DFT results

Compound & Symmetry & Theory & Result \\
\hline
MgHf$_3$Mn$_2$ & P4/mmm, tetragonal & r2SCAN & reflectivity (450 nm) 52 %; reflectivity (550 nm) 54 %; reflectivity (633 nm) 55 %; reflectivity (650 nm) 55 % \\
Y$_2$NiGa$_3$ & P3m1, trigonal & r2SCAN & mean Bader atomic volume of yttrium 15.9 Å³; mean Bader atomic volume of nickel 19.6 Å³; mean Bader atomic volume of gallium 22.1 Å³ \\
SrYSe2 & R-3m & r2SCAN+rVV10 & wavelength of the dip in R(λ) 550 nm; dip reflectivity R$_{dip}$ 5 % \\
Sr$_2$Pt$_4$GaAl$_3$ & P-4m2, tetragonal & r2SCAN & n(Al 3p) per atom summed over filled states 2.2; normalized first moment of the occupied Al 3p projected density of states about E$_F$ -3.37 eV \\
Cu$_2$Te$_3$ & C2/m, monoclinic & r2SCAN+rVV10 & free-carrier plasma frequency 4.00 eV; Fermi velocity v$_F$ (rms) 6.02 ×10⁵ m/s; ρλ 20.0 ×10⁻¹⁶ Ω m²; min. plasma freq. 3.23 eV; ω$_p$,max 4.38 eV; resistivity × MFP along the best axis 17.3 ×10⁻¹⁶ Ω m² \\
Zr$_3$Co$_2$Pd & P4/mmm, tetragonal & r2SCAN & main component V$_{zz}$ of the EFG tensor at Co -0.77 ×10²¹ V/m²; Co-site field-gradient asymmetry parameter 0.00; magnitude of the Co quadrupole coupling constant 7.84 MHz; Co NQR frequency ν$_{NQR}$ (highest line) 1.68 MHz; main component V$_{zz}$ of the EFG tensor at Pd -3.30 ×10²¹ V/m²; Pd-site field-gradient asymmetry parameter 0.00 \\
Er$_4$Ir$_7$Ge$_6$ & Im-3m, cubic & r2SCAN & free-carrier plasma frequency 2.59 eV; Fermi velocity v$_F$ (rms) 3.82 ×10⁵ m/s; ρλ 30.2 ×10⁻¹⁶ Ω m² \\
LaCeTi2O6 & Pmn21 & r2SCAN+U & m*$_{DOS}$ (electrons) 1.2 m₀; effective density of states at the conduction band edge at 300 K 3.4e+19 cm^-3; gap to the next-higher conduction band in the same spin channel 0.22 eV; energy of the opposite-spin conduction band minimum above the CBM 0.43 eV; hole effective mass m$_p$* 6.1 m₀; effective hole mass for density of states calculations 6.0 m₀ \\